Computed values

Task: estimate the PBEsol on r2SCAN+rVV10 geometries result for the Mo(110)/w-Al0.67Sc0.33N(0001)/Mo(110) capacitor in short circuit (8 cation planes thick, ordered alloy with zigzag chains of the rarer cation, bcc Mo strained to fit the film, abrupt single-domain model, with Ta in place of the metal of the electrode's first plane at its top interface, polarized toward the top interface) (remark: not checked against measurements).
Answer: out-of-plane electric field in the film (negative if it opposes the polarization) 2.1 MV/cm

Q: What does r2SCAN+rVV10 give for a shorted capacitor of tetragonal (P4mm) PbTiO3 (001) between Cr(001) electrodes (16 cation planes thick, ending in TiO2 below and PbO above, bcc Cr strained to fit the film, abrupt single-domain model, polarized toward the top interface) (remark: not checked against measurements; carriers spilled into the film in r2SCAN+rVV10, so barriers and fields reflect a pinned band edge, not the interface)?
A: The out-of-plane electric field in the film (negative if it opposes the polarization) is -1.7 MV/cm.

Task: estimate the PBEsol on r2SCAN+rVV10 geometries result for a shorted Al0.86B0.14N thin-film capacitor (wurtzite structure, (0001) orientation) with WN(0001) electrodes terminated by tungsten (8 cation planes thick, ordered alloy with zigzag chains of the rarer cation, NiAs-type WN strained to fit the film, single domain) (remark: not checked against measurements; the electrode is strained by up to 5.5%; an interface reacted).
Answer: out-of-plane electric field in the film (negative if it opposes the polarization) 1.7 MV/cm

Task: estimate the RPBE on r2SCAN+rVV10 geometries result for a wurtzite Al0.67Sc0.33N(0001) capacitor with Ru(0001) electrodes under short-circuit boundary conditions (8 cation planes thick, ordered alloy with zigzag chains of the rarer cation, hcp Ru strained to fit the film, abrupt single-domain model, with 1/3 N added for each outermost cation at its top interface, polarized away from the top interface) (remark: not checked against measurements).
Answer: out-of-plane electric field in the film (negative if it opposes the polarization) -1.5 MV/cm

Q: What does PBEsol on r2SCAN+rVV10 geometries give for a shorted capacitor of wurtzite ZnO (0001) between C-ended TaC(111) electrodes (8 cation planes thick, rock-salt TaC strained to fit the film, abrupt single-domain model) (remark: not checked against measurements; carriers spilled into the film in r2SCAN+rVV10, so barriers and fields reflect a pinned band edge, not the interface)?
A: The out-of-plane electric field in the film (negative if it opposes the polarization) is 8.0 MV/cm.

Q: What does PBEsol on r2SCAN+rVV10 geometries give for a shorted capacitor of polar (Pca21) Hf0.5Zr0.5O2 (001) between Ti-ended TiN(111) electrodes (8 cation planes thick, ordered alloy, rock-salt TiN strained to fit the film, abrupt single-domain model, polarization counted from cubic fluorite, with Nb in place of all the outermost cations and 1/2 O added for each outermost cation at its top interface, polarized away from the top interface) (remark: not checked against measurements; the film became distorted at an interface)?
A: The out-of-plane electric field in the film (negative if it opposes the polarization) is -6.7 MV/cm.

Task: estimate the r2SCAN+rVV10 result for a shorted capacitor of polar (Pca21) ZrO2 (001) between W(110) electrodes (8 cation planes thick, bcc W strained to fit the film, abrupt single-domain model, polarization counted from cubic fluorite, with 1/2 H added for each outermost cation at its top interface, polarized toward the top interface) (remark: not checked against measurements).
Answer: out-of-plane electric field in the film (negative if it opposes the polarization) 0.8 MV/cm

Task: estimate the PBEsol on r2SCAN+rVV10 geometries result for a shorted capacitor of tetragonal (P4mm) BaTiO3 (001) between Ru(0001) electrodes (11 cation planes thick, ending in BaO, hcp Ru strained to fit the film, single domain) (remark: not checked against measurements; an interface reacted).
Answer: out-of-plane electric field in the film (negative if it opposes the polarization) 0.7 MV/cm

Q: What does PBEsol on r2SCAN+rVV10 geometries give for a short-circuited Mo(110)/Hf0.5Zr0.5O2(001)/Mo(110) capacitor with a polar Pca2_1 film (8 cation planes thick, ordered alloy, bcc Mo strained to fit the film, abrupt single-domain model, polarization counted from cubic fluorite, with Pt in place of the metal of the electrode's first plane at its top interface, polarized toward the top interface) (remark: not checked against measurements; an electrode reconstructed)?
A: The out-of-plane electric field in the film (negative if it opposes the polarization) is 7.4 MV/cm.

Task: estimate the TASK on r2SCAN+rVV10 geometries result for FE Hf0.5Zr0.5O2(111) (Pca2_1) between (111)-oriented iridium plates with no voltage across them (6 cation planes thick, ordered alloy, fcc Ir strained to fit the film, abrupt single-domain model, polarization counted from cubic fluorite, with 1/2 O removed for each outermost cation at its top interface, polarized away from the top interface) (remark: not checked against measurements).
Answer: out-of-plane electric field in the film (negative if it opposes the polarization) 2.2 MV/cm